First-principles data

r2SCAN+rVV10 gives Cs₂LiInBi₂ [P-4m2, #115] a Wulff-averaged surface energy of 0.27 J m⁻², an area fraction of the dominant facet family in the Wulff shape of 52 %, an equilibrium crystal shape (ECS) flatness of 2.32, a crystal elongation from the Wulff construction of 1, a particle sphericity from the Wulff construction of 0.80 and an E_f of a 5 nm nanoparticle of -0.477 eV atom⁻¹. r2SCAN+rVV10 gives CuTe [P63mc] (remark: with most of the surface rearranged) a Wulff-averaged surface energy of 0.37 J m⁻², an area fraction of the dominant facet family in the Wulff shape of 55 %, an equilibrium crystal shape (ECS) flatness of 1.12, a crystal elongation from the Wulff construction of 1, a particle sphericity from the Wulff construction of 0.95 and an E_f of a 5 nm nanoparticle of 0.053 eV atom⁻¹. r²SCAN gives K₂Mg₅B₄N₈ [C2/c, #15] a Wulff-averaged surface energy of 0.47 J m⁻², an area fraction of the dominant facet family in the Wulff shape of 56 % and an equilibrium crystal shape (ECS) flatness of 2.91. r²SCAN gives NdRuGeF [P4/nmm] (face: (0 0 1)) a Wulff-averaged surface energy of 1.16 J m⁻², an area fraction of the dominant facet family in the Wulff shape of 29 %, an equilibrium crystal shape (ECS) flatness of 1.66, a crystal elongation from the Wulff construction of 1, a particle sphericity from the Wulff construction of 0.90 and an E_f of a 5 nm nanoparticle of -1.733 eV atom⁻¹. r2SCAN+rVV10 predicts that SrTh₅Sb₃ [I4/mmm, #139] has a Wulff-averaged surface energy of 0.85 J m⁻², an area fraction of the dominant facet family in the Wulff shape of 47 %, an equilibrium crystal shape (ECS) flatness of 2.04, a crystal elongation from the Wulff construction of 1, a particle sphericity from the Wulff construction of 0.83 and an E_f of a 5 nm nanoparticle of -0.556 eV atom⁻¹. r2SCAN+rVV10 predicts that BaB₂S [P4/nmm, #129] has a Wulff-averaged surface energy of 0.64 J m⁻², an area fraction of the dominant facet family in the Wulff shape of 62 %, an equilibrium crystal shape (ECS) flatness of 3.4, a crystal elongation from the Wulff construction of 1, a particle sphericity from the Wulff construction of 0.71 and an E_f of a 5 nm nanoparticle of -1.099 eV atom⁻¹. r2SCAN+rVV10 gives K₂H₆C₃(HCO₃)₂ [C2/c, #15] (remark: with most of the surface rearranged) a Wulff-averaged surface energy of 0.36 J m⁻², an area fraction of the dominant facet family in the Wulff shape of 45 % and an equilibrium crystal shape (ECS) flatness of 1.13. r²SCAN predicts that Li₂SrC₃ [I4/mmm, #139] (face: (0 0 1)) has a Wulff-averaged surface energy of 0.98 J m⁻², an area fraction of the dominant facet family in the Wulff shape of 54 %, an equilibrium crystal shape (ECS) flatness of 1, a crystal elongation from the Wulff construction of 1.3, a particle sphericity from the Wulff construction of 0.93 and an E_f of a 5 nm nanoparticle of -0.082 eV atom⁻¹. r²SCAN gives cerium niobate (CeNbO₄) [I4₁/amd, #141] a Wulff-averaged surface energy of 0.73 J m⁻², an area fraction of the dominant facet family in the Wulff shape of 44 %, an equilibrium crystal shape (ECS) flatness of 1, a crystal elongation from the Wulff construction of 1.5, a particle sphericity from the Wulff construction of 0.89 and an E_f of a 5 nm nanoparticle of -3.207 eV atom⁻¹. r²SCAN gives Na2PbSn(SO4)3 [P213] (remark: with most of the surface rearranged) a Wulff-averaged surface energy of 0.33 J m⁻², an equilibrium crystal shape (ECS) flatness of 1, a crystal elongation from the Wulff construction of 1 and an E_f of a 5 nm nanoparticle of -1.634 eV atom⁻¹. r²SCAN gives AgZnF₄ [P2₁/c, #14] a Wulff-averaged surface energy of 0.37 J m⁻², an area fraction of the dominant facet family in the Wulff shape of 48 %, an equilibrium crystal shape (ECS) flatness of 2.04, a crystal elongation from the Wulff construction of 1.02, a particle sphericity from the Wulff construction of 0.82 and an E_f of a 5 nm nanoparticle of -1.891 eV atom⁻¹. r²SCAN gives La₄IrCu₂Si₃HCl [P3m1, #156] a Wulff-averaged surface energy of 0.72 J m⁻², an area fraction of the dominant facet family in the Wulff shape of 56 %, an equilibrium crystal shape (ECS) flatness of 2.87, a crystal elongation from the Wulff construction of 1, a particle sphericity from the Wulff construction of 0.78 and an E_f of a 5 nm nanoparticle of -0.857 eV atom⁻¹. r2SCAN+rVV10 predicts that RhIr(CN)4 [I4/m] (face: (0 0 1)) (remark: with most of the surface rearranged) has a Wulff-averaged surface energy of 0.61 J m⁻², an area fraction of the dominant facet family in the Wulff shape of 48 %, an equilibrium crystal shape (ECS) flatness of 3.4, a crystal elongation from the Wulff construction of 1, a particle sphericity from the Wulff construction of 0.73 and an E_f of a 5 nm nanoparticle of 0.413 eV atom⁻¹. r²SCAN gives dysprosia (Dy₂O₃) [R-3m, #166] a Wulff-averaged surface energy of 0.60 J m⁻², an area fraction of the dominant facet family in the Wulff shape of 62 %, an equilibrium crystal shape (ECS) flatness of 3.11, a crystal elongation from the Wulff construction of 1, a particle sphericity from the Wulff construction of 0.73 and an E_f of a 5 nm nanoparticle of -3.625 eV atom⁻¹. r2SCAN+rVV10 predicts that MgIn3Te4 [Pm-3m] has a Wulff-averaged surface energy of 0.40 J m⁻², an equilibrium crystal shape (ECS) flatness of 1, a crystal elongation from the Wulff construction of 1, a particle sphericity from the Wulff construction of 0.93 and an E_f of a 5 nm nanoparticle of -0.426 eV atom⁻¹. r2SCAN+rVV10 predicts that Zr5InB8Bi [P3m1] has a Wulff-averaged surface energy of 0.76 J m⁻², an area fraction of the dominant facet family in the Wulff shape of 80 %, an equilibrium crystal shape (ECS) flatness of 7.47, a crystal elongation from the Wulff construction of 1, a particle sphericity from the Wulff construction of 0.50 and an E_f of a 5 nm nanoparticle of -0.744 eV atom⁻¹. r²SCAN gives AlV2O4 [P21/m] a Wulff-averaged surface energy of 1.22 J m⁻², an area fraction of the dominant facet family in the Wulff shape of 50 %, an equilibrium crystal shape (ECS) flatness of 1.42, a crystal elongation from the Wulff construction of 1.06 and an E_f of a 5 nm nanoparticle of -2.650 eV atom⁻¹. r²SCAN predicts that Na₂Mg₂Zr₆In₂N₃ [P-3m1, #164] has a Wulff-averaged surface energy of 0.68 J m⁻², an area fraction of the dominant facet family in the Wulff shape of 60 %, an equilibrium crystal shape (ECS) flatness of 2.83, a crystal elongation from the Wulff construction of 1, a particle sphericity from the Wulff construction of 0.74 and an E_f of a 5 nm nanoparticle of -0.760 eV atom⁻¹. r2SCAN+rVV10 gives tantala (Ta₂O₅) [Cmmm, #65] a Wulff-averaged surface energy of 0.98 J m⁻², an area fraction of the dominant facet family in the Wulff shape of 38 %, an equilibrium crystal shape (ECS) flatness of 1.22, a crystal elongation from the Wulff construction of 1.08, a particle sphericity from the Wulff construction of 0.90 and an E_f of a 5 nm nanoparticle of -2.931 eV atom⁻¹. r2SCAN+rVV10 gives CsCu₄As₂ [R-3m, #166] a Wulff-averaged surface energy of 0.72 J m⁻², an area fraction of the dominant facet family in the Wulff shape of 29 %, an equilibrium crystal shape (ECS) flatness of 1.4, a crystal elongation from the Wulff construction of 1, a particle sphericity from the Wulff construction of 0.93 and an E_f of a 5 nm nanoparticle of -0.105 eV atom⁻¹. r2SCAN+rVV10 predicts that RbY₄TaO₉ [P2₁/m, #11] (face: (1 2 2)) has a Wulff-averaged surface energy of 0.90 J m⁻², an area fraction of the dominant facet family in the Wulff shape of 44 %, an equilibrium crystal shape (ECS) flatness of 1.42, a crystal elongation from the Wulff construction of 1.27, a particle sphericity from the Wulff construction of 0.82 and an E_f of a 5 nm nanoparticle of -3.429 eV atom⁻¹. r2SCAN+rVV10 gives Cs₂Hg₃Te₄ [Ibam, #72] a Wulff-averaged surface energy of 0.26 J m⁻², an equilibrium crystal shape (ECS) flatness of 1.11, a crystal elongation from the Wulff construction of 1.25, a particle sphericity from the Wulff construction of 0.93 and an E_f of a 5 nm nanoparticle of -0.549 eV atom⁻¹. r²SCAN predicts that LaNiO₃ [P-62c, #190] has a Wulff-averaged surface energy of 1.20 J m⁻², an area fraction of the dominant facet family in the Wulff shape of 32 %, an equilibrium crystal shape (ECS) flatness of 1.02, a crystal elongation from the Wulff construction of 1, a particle sphericity from the Wulff construction of 0.97 and an E_f of a 5 nm nanoparticle of -2.332 eV atom⁻¹. r²SCAN gives NaGd₂Os₅Si₅ [P4/nmm, #129] a Wulff-averaged surface energy of 0.61 J m⁻², an area fraction of the dominant facet family in the Wulff shape of 82 %, an equilibrium crystal shape (ECS) flatness of 8.36, a crystal elongation from the Wulff construction of 1 and a particle sphericity from the Wulff construction of 0.48.